Simulation summary

r2SCAN run on InGaZnO4 (amorphous, quench rate = 270 K/ps), O atom (bonded to 1 In and 2 Ga; 2.68 Å from the defect) at an O vacancy holding one H (charge -1; as H on metal; the missing O was bonded to 2 In and 1 Zn; nearest metals In at 1.9 Å, In at 2.0 Å, In at 2.6 Å, Ga at 3.2 Å and Ga at 3.3 Å) (remark: such values missed their lab check; a learned potential made the glass; metals trap two of the electrons, and in HSE06 such forms are almost never as stable as charge +1; includes a lasting rearrangement of the glass) finished: ¹⁷O C_Q = 4.98 MHz, quadrupolar asymmetry = 0.66